## cubic BAs, sulfur substitutional on arsenic, 1 × 10²⁰ cm⁻³ neutral defects, each with 1 unpaired spin
r²SCAN + T-matrix and Boltzmann transport results
remark: this method missed its lab check; leaves out scattering by the defect's spin or reorientation
lattice thermal conductivity reduction at 300 K: 88 %
1/κ_defective − 1/κ_pristine at 300 K: 5.2 m K/kW

## cubic diamond (C), substitutional iridium atom, -1 charge state, 1 × 10²⁰ defects per cm³, excluding phonon scattering by free carriers
HSE06 (partly with r²SCAN force constants) + T-matrix and Boltzmann transport results
remark: the same calculation in r2SCAN missed its lab check on dopants that give free carriers; from a small supercell, whose images affect the defect strongly; the force constants are rough
lattice thermal conductivity reduction at 300 K: 85 %
1/κ_defective − 1/κ_pristine at 300 K: 2.2 m K/kW

## BN [F-43m], interstitial Al, charge +1, no free-carrier scattering, 1e20 defects/cm³
r²SCAN + T-matrix and Boltzmann transport results
remark: this method missed its lab check on dopants that give free carriers; the defect's scattering is probably a little low
lattice thermal conductivity reduction at 300 K: 73 %
1/κ_defective − 1/κ_pristine at 300 K: 3.3 m K/kW

## zinc-blende InAs, manganese substitutional on indium, 1 × 10^20 defects per cm^3, each with charge -1 and 5 unpaired electrons, no phonon scattering by free carriers
HSE06 (partly with r²SCAN force constants) + T-matrix and Boltzmann transport results
remark: the same calculation in r2SCAN missed its lab check on dopants that give free carriers; the defect's scattering is probably a little low; leaves out scattering by the defect's spin or reorientation; the change in the bonds probably reaches beyond the atoms calculated
lattice thermal conductivity reduction at 300 K: 24 %
1/κ_defective − 1/κ_pristine at 300 K: 12 m K/kW

## alpha-Ge, substitutional iridium atom, 1 × 10²⁰ cm⁻³ neutral defects, each with 1 unpaired spin
r²SCAN + T-matrix and Boltzmann transport results
remark: this method missed its lab check; leaves out scattering by the defect's spin or reorientation
lattice thermal conductivity reduction at 300 K: 51 %
1/κ_defective − 1/κ_pristine at 300 K: 17 m K/kW

## cubic ZnTe [F-43m, #216], silicon substitutional on tellurium, -2 charge state, 1 × 10²⁰ defects per cm³, excluding phonon scattering by free carriers
PBEsol (partly with r²SCAN force constants) + T-matrix and Boltzmann transport results
remark: the same calculation in r2SCAN missed its lab check on dopants that give free carriers; the defect's scattering is probably a little low; the change in the bonds probably reaches beyond the atoms calculated
lattice thermal conductivity reduction at 300 K: 27 %
1/κ_defective − 1/κ_pristine at 300 K: 17 m K/kW

## zinc-blende InP [F-43m], interstitial Al, charge +2, 1 unpaired electron, no free-carrier scattering, 1e20 defects/cm³
HSE06 (partly with r²SCAN force constants) + T-matrix and Boltzmann transport results
remark: the same calculation in r2SCAN missed its lab check on dopants that give free carriers; the defect's scattering is probably a little low; leaves out scattering by the defect's spin or reorientation
lattice thermal conductivity reduction at 300 K: 59 %
1/κ_defective − 1/κ_pristine at 300 K: 20 m K/kW

## β-Ga2O3, iron at an interstitial site, orientation-averaged, defect charge +3, spin moment 5 μB, concentration 1·10²⁰ cm⁻³, neglecting scattering by free electrons and holes
r²SCAN + T-matrix and Boltzmann transport results
remark: this method missed its lab check on dopants that give free carriers; the defect's scattering is probably a little low; leaves out scattering by the defect's spin or reorientation; probably a little high, from the phonon mesh
lattice thermal conductivity reduction at 300 K: 36 %
1/κ_defective − 1/κ_pristine at 300 K: 30 m K/kW